Calculated properties

crystal, case, functional, remark, lower limit of log10 of the uptake rate on TaN(100) over that on SiO2 at 150 °C, upper-bound log10 uptake-rate ratio TaN(100)/SiO2 at 150 °C
"bare cubic TaN(100), distorted versus amorphous SiO2 with 4.1 OH per nm²", "initial uptake of bis(2,4-dimethylpentadienyl)ruthenium with no inhibitor, precursor at 10 Pa", transition-state theory on optB88-vdW//r2SCAN+rVV10 (no better than guessing on published processes), "r2SCAN+rVV10 missed its lab check on sticking probabilities; first steps on ideal surfaces, not a film's selectivity; one patch of a glass that a learned potential made; the limits are for a further step that takes 1 s or no time; the slab has a lower form; this approach missed its lab check on selectivity; uptake on SiO2 is rough; uptake on TaN(100) may be too high", 0.0, 6.0